Calculated properties

H6OsSr2 in Fm-3m, (110) face, 10.7 Å film | DFT-r2SCAN | electron affinity 1.72 eV
Sb2Se3 in P2_1/m, (010) face, 8.0 Å film | DFT-r2SCAN | electron affinity 3.92 eV; vs experimental value: Sb2Se3 (Pnma): electron affinity 4.15 eV
Cd3SeTe4Zn2 in Imm2, (010) face, 6.6 Å film | DFT-PBEsol | electron affinity 3.93 eV
Br3LiSn in Cmc2_1, 2D sheet, 2 layers | MS2 | electron affinity 3.49 eV
Ga6SeTe5 in Cm, 2D sheet, 2 layers | HSE06+D3 (remark: doubtful) | electron affinity 3.38 eV
Pb2CdSeTe2 in Imm2, (010) surface, 12.4 Å film | DFT-HSE06 | electron affinity 3.91 eV
CuAsO2 in P-1, sheet, 3 layers | LDA+U | electron affinity 3.53 eV
CdS in Pmmn, (010) face, 6.4 Å film | HSEsol+SOC | electron affinity 3.92 eV; vs experimental value: CdS (P63mc): electron affinity 4.5 eV (approximate value)
BeCdSe2 in Pmc2_1, (010) face, 13.9 Å film | HSE12s | electron affinity 3.27 eV
MgO3Ti in P-1, (001) face, 10.1 Å film | DFT-HSE06 | electron affinity 2.81 eV
HgZnSeTe in Pmn21, (100) surface, 8.5 Å film | r²SCAN+SOC | electron affinity 4.00 eV
MgO2Sn in Ama2, (010) face, 9.3 Å film | r²SCAN+rVV10 | electron affinity 2.50 eV